We ran r2SCAN on an O vacancy near the SiO₂/4H-SiC interface on the polar basal-plane faces (1.2 Å into the amorphous SiO2 from interface 2, the C face, (000-1), of 4H-SiC against SiO2, total charge 0, reaction: Si-Si + H2O → Si-OH + H-Si) (remark: one path at one site in one model; not checked against measurements) and found that its energy difference between final and initial states, E_f − E_i is -2.30 eV.

We ran HSE06 on an O vacancy near the interface of SiO2 on the polar faces of Al0.25Ga0.75N (5.9 Å into the amorphous SiO2 from interface 1, the metal face, (0001), of Al0.25Ga0.75N against SiO2, total charge +1, reaction: among the atoms of Si-H-Si, a step that breaks O-Si and Si-H and forms Ga-O and O-H) (remark: one path at one site in one model; may include a change elsewhere in the stack; not checked against measurements) and found that its energy difference between final and initial states, E_f − E_i is 3.19 eV.